Computed values

Crystal; Space group; Case; Method; Density of states within about 0.4 eV of the Fermi energy [states/eV per atom]
TiHfBN; R3m; C(N) defect, 14.3% C substitution; GGA-PBE; 0.257
Ga2CO; P3m1; V(C)^0 defect, 36-atom simulation cell; GGA-PBEsol; 0.060